[HSE06-D3(BJ) on r2SCAN+rVV10 geometries] bilayer of H-WSeTe (Te-W-Se from the bottom) on H-WSeTe (Se-W-Te from the bottom) in AbA AcA stacking, site letters run upward through the stack, cations lowercase and anions uppercase (remark: not checked against measurements; sensitive to the layer spacing, which this method didn't relax): stacking energy relative to AbA BaB = 187.29 meV per unit cell